[r2SCAN+U] MnFe2O2F4 (space group Pbcn, no. 60): maximum altermagnetic spin splitting = 0.03 eV, average altermagnetic spin splitting = 0.003 eV, E(lowest non-altermagnetic order) − E(lowest altermagnetic order) = 13.1 meV per magnetic atom